{"compound": "Sc₂VN₃", "space_group": "#12", "method": "r2SCAN", "bulk modulus [GPa]": 223}
{"compound": "Ni₃CoO₄", "space_group": "#166", "method": "HSE06", "volume [Å³ per atom]": 9.2}
{"compound": "Sr₄Sb₂O₉", "space_group": "#150", "method": "r2SCAN", "volume [Å³ per atom]": 15.3}
{"compound": "Zn₂ZrO₄", "space_group": "#61", "method": "r2SCAN", "density [g/cm³]": 5.54, "energy above competing phases [meV/atom]": 104, "cohesive energy [eV/atom]": 5.29}
{"compound": "Fe2Ge", "space_group": "Pbcm", "method": "r2SCAN", "net moment [μB per atom]": 1.66}
{"compound": "MgTi₂CN₂", "space_group": "#164", "method": "PBEsol+DMFT at 600 K with a fixed double counting, paramagnetic", "paramagnet's gap by DMFT [eV]": 0.0, "mass enhancement by DMFT": 1.05, "electronic heat capacity coefficient γ by DMFT, per formula unit [mJ/(mol K²)]": 0.7, "largest instantaneous local moment along one axis by DMFT [μB]": 1.49, "paramagnet's largest lasting local moment along one axis by DMFT [μB]": 0.04}
{"compound": "strontium molybdenum trioxide (SrMoO₃)", "space_group": "#194", "method": "r2SCAN", "density [g/cm³]": 5.99, "cohesive energy [eV/atom]": 5.79, "states at Fermi level [per eV per atom]": 0.254, "expt.": "SrMoO3 (cubic perovskite, Pm-3m): density 6.127 g/cm³ (theoretical density)"}
{"compound": "Co₂Ni₃In", "space_group": "#11", "method": "r2SCAN", "net moment [μB per atom]": 0.81}
{"compound": "Nd2MgSnO6", "space_group": "P21/c", "method": "r2SCAN", "density [g/cm³]": 6.92, "energy above competing phases [meV/atom]": -5}
{"compound": "Cr₄NiGa₃", "space_group": "#115", "method": "r2SCAN", "density [g/cm³]": 7.10, "energy above competing phases [meV/atom]": 103, "cohesive energy [eV/atom]": 3.47, "states at Fermi level [per eV per atom]": 0.56}
{"compound": "MgFe2Al2GeV2O12", "space_group": "R3", "method": "r2SCAN+U", "energy of formation [eV per atom]": -2.46}
{"compound": "boric oxide-II", "method": "derived from diffusion Monte Carlo on cohesion (with LDA's fixed nodes) and from the RPA on formation and cohesion (on r2SCAN's orbitals)", "shortfall of the RPA's cohesive energy [eV per atom]": 0.43}
{"compound": "Ti3CrC", "space_group": "C2/m", "method": "r2SCAN", "density [g/cm³]": 4.96, "energy above competing phases [meV/atom]": 53, "cohesive energy [eV/atom]": 5.43, "states at Fermi level [per eV per atom]": 0.71}
{"compound": "Li₅NbO₄", "space_group": "#194", "method": "r2SCAN", "density [g/cm³]": 3.35, "energy above competing phases [meV/atom]": 286, "cohesive energy [eV/atom]": 4.51}
{"compound": "Fe₂SeS₂", "space_group": "#2", "method": "r2SCAN+rVV10", "volume [Å³ per atom]": 16.7}
{"compound": "Ti₂Co₃RhIn₂", "space_group": "#115", "method": "r2SCAN", "volume [Å³ per atom]": 14.5}